Mo substituted for one N atom in the top plane of the N-terminated ε-TaN(10-11) surface, Mo displaced from the lattice site after relaxation by RPBE on rescaled rev-vdW-DF2 geometries (remark: the same calculation in rev-vdW-DF2 missed its lab check on pure metals; reference state: metastable, as a structure with a displaced host atom lies over 1 eV lower) -> segregation energy relative to the equivalent site 4.8 Å below the surface (negative if this site is favored) -4.80 eV
Nb (space group Im-3m), Pt on Nb's site at the coherent twin boundary on (112), after sliding sideways from the ideal structure by r2SCAN (remark: not checked against measurements) -> segregation energy at the site closest to the fault plane (negative = bound) 0.061 eV
one Sb atom filling a single Al vacancy in the top atomic layer of the Al-terminated (100) facet of NiAl by r2SCAN+rVV10 on rescaled rev-vdW-DF2 geometries (remark: the same calculation in rev-vdW-DF2 missed its lab check on pure metals; run without spin, though it may be magnetic; metastable, as the impurity lies lower away from the site) -> segregation energy relative to the equivalent site 5.7 Å below the surface (negative if this site is favored) -2.43 eV
ZnS (space group F-43m), Hg on Zn's site at the intrinsic stacking fault on (111), charge 0 by PBEsol on r2SCAN geometries (remark: not checked against measurements) -> segregation energy at the site closest to the fault plane (negative = bound) -0.009 eV, ΔE<sub>seg</sub> (most favorable site near the fault, negative = segregation favored) -0.011 eV
Si (space group Fd-3m), O on Si's site at the extrinsic stacking fault on (111), charge 0 by r2SCAN (VASP) (remark: not checked against measurements) -> segregation energy at the site closest to the fault plane (negative = bound) -0.002 eV, ΔE<sub>seg</sub> (most favorable site near the fault, negative = segregation favored) -0.033 eV, change in fault energy per 1% of sites, estimated for a dilute random solid solution -1.6 mJ/m²
Os (osmium) (space group P6<sub>3</sub>/mmc), interstitial nitrogen atom at an I₂-type stacking fault on (0001) by r2SCAN (remark: not checked against measurements) -> segregation energy at the lowest-energy site in the fault (negative = bound) -1.418 eV
Hf (space group P63/mmc), Os on Hf's site at the I2 stacking fault on (0001) by RPBE on r2SCAN geometries (remark: not checked against measurements; a lower structure may be missing) -> segregation energy at the site closest to the fault plane (negative = bound) 0.004 eV, ΔE<sub>seg</sub> (most favorable site near the fault, negative = segregation favored) -0.167 eV
Ag (silver) (space group Fm-3m), Si replacing Ag at the coherent twin interface with (111) twin plane by PBEsol on rescaled r2SCAN geometries (VASP) (remark: not checked against measurements) -> segregation energy at the site closest to the fault plane (negative = bound) -0.037 eV
HfN (hafnium nitride) (space group Fm-3m), Fe substituting for Hf at the cation-centred (111) coherent twin boundary by RPBE on r2SCAN geometries (remark: not checked against measurements; the reference site may not be converged) -> segregation energy at the site closest to the fault plane (negative = bound) 0.555 eV, ΔE<sub>seg</sub> (most favorable site near the fault, negative = segregation favored) 0.084 eV
substitutional Pd on the Si site 3.1 Å below the Ni-terminated δ-Ni<sub>2</sub>Si(100) surface, b < a < c setting by RPBE on rescaled rev-vdW-DF2 geometries (remark: the same calculation in rev-vdW-DF2 missed its lab check on pure metals; a whole plane shifted sideways, so it may depend on the slab's size) -> segregation energy relative to the equivalent site 3.5 Å below the surface (negative if this site is favored) -0.03 eV
BP (space group F-43m), interstitial Li at the coherent twin boundary on (111), a rotation twin, charge +1 by r2SCAN (VASP) (remark: not checked against measurements; uncertain by about 0.005 eV from the potential step across the fault) -> minimum segregation energy over sites in the planar fault, for the side of the polar fault on which the defect has the lower energy, negative if bound to the fault -0.001 eV
S_Si in Ti<sub>5</sub>Si<sub>3</sub>(0001) (Si/Ti-terminated, site depth 2.6 Å) by r2SCAN+rVV10 on rescaled rev-vdW-DF2 geometries (remark: the same calculation in rev-vdW-DF2 missed its lab check on pure metals; the slab may have a lower magnetic state; reference state: not fully relaxed) -> segregation energy relative to the equivalent site 5.1 Å below the surface (negative if this site is favored) 0.00 eV
BAs (boron arsenide) (space group F-43m), As replacing B at the coherent twin interface with (111) twin plane, twinned by rotation, not reflection, net charge 0 by PBEsol on rescaled r2SCAN geometries (VASP) (remark: not checked against measurements) -> segregation energy at the site closest to the fault plane (negative = bound) 0.051 eV, ΔE<sub>seg</sub> (most favorable site near the fault, negative = segregation favored) -0.242 eV
Pt (platinum) (space group Fm-3m), Cr replacing Pt at the coherent twin interface with (111) twin plane by r2SCAN (remark: not checked against measurements) -> segregation energy at the site closest to the fault plane (negative = bound) 0.057 eV, ΔE<sub>seg</sub> (most favorable site near the fault, negative = segregation favored) -0.024 eV
Al<sub>3</sub>Sc (scandium trialuminide) (space group Pm-3m), Ru replacing Sc at the coherent twin interface with (111) twin plane, mirror-related twin domains by PBEsol on rescaled r2SCAN geometries (VASP) (remark: not checked against measurements; the reference site may not be converged; a lower structure may be missing) -> segregation energy at the site closest to the fault plane (negative = bound) -0.049 eV, ΔE<sub>seg</sub> (most favorable site near the fault, negative = segregation favored) -0.262 eV
substitutional Co on a top-layer N site of the TiN(100) surface, Co displaced from the lattice site after relaxation by r2SCAN+rVV10 on rescaled rev-vdW-DF2 geometries (remark: the same calculation in rev-vdW-DF2 missed its lab check on pure metals; a lower state may have been missed; reference state: a lower magnetic state may have been missed) -> segregation energy relative to the equivalent site 4.3 Å below the surface (negative if this site is favored) -1.64 eV
Ti (titanium) (space group P6<sub>3</sub>/mmc), Al solute atom at an Ti lattice site near the I2 SF on (0001) by r2SCAN (remark: not checked against measurements; this method probably overstates the magnetism) -> segregation energy at the site closest to the fault plane (negative = bound) -0.206 eV
Ge (germanium) (space group Fd-3m), Co interstitial at an extrinsic (111) SF, in the q = +1 charge state by r2SCAN (remark: not checked against measurements) -> minimum segregation energy over sites in or beside the fault (negative for attraction) -0.045 eV
ZrN (zirconium nitride) (space group Fm-3m), Mo substituting for Zr at the cation-centred (111) coherent twin boundary by PBEsol on r2SCAN geometries (remark: not checked against measurements; the reference site may not be converged) -> segregation energy at the site closest to the fault plane (negative = bound) 0.143 eV, ΔE<sub>seg</sub> (most favorable site near the fault, negative = segregation favored) 0.060 eV
GaAs (gallium arsenide) (space group F-43m), Mn replacing Ga at the coherent twin interface with (111) twin plane, twinned by rotation, not reflection, net charge -1 by PBEsol on rescaled r2SCAN geometries (VASP) (remark: not checked against measurements; uncertain by about 0.005 eV from the potential step across the fault) -> dopant segregation energy at the site closest to the fault plane, taken from the side of the polar fault with the lower dopant energy, negative values meaning segregation is favored -0.015 eV
Sc_Rh in Rh(110) (site depth 4.0 Å) by r2SCAN+rVV10 on rescaled rev-vdW-DF2 geometries (remark: the same calculation in rev-vdW-DF2 missed its lab check on pure metals; reference state: run without spin, though it may be magnetic) -> segregation energy relative to the equivalent site 5.2 Å below the surface (negative if this site is favored) -0.13 eV
H_Co in CoSi(100) (Co/Si-terminated, site depth 0.9 Å), H off-centre in the vacancy, vacancy formation energy included by rev-vdW-DF2 (remark: this method missed its lab check on pure metals) -> segregation energy relative to the equivalent site 4.3 Å below the surface (negative if this site is favored) -0.78 eV
SiC (space group P63mc), S on C's site at the quadruple Shockley stacking fault (4,4) on (0001), 4H polytype, Zhdanov numbers counted towards the Si face, charge 0 by r2SCAN (VASP) (remark: not checked against measurements; the charge may not stay on the guest; a lower structure may be missing) -> ΔE<sub>seg</sub> = E(site nearest fault plane) − E(bulk hexagonal site) -0.367 eV, segregation energy at the most stable site near the fault (relative to the bulk hexagonal site, negative if bound) -0.605 eV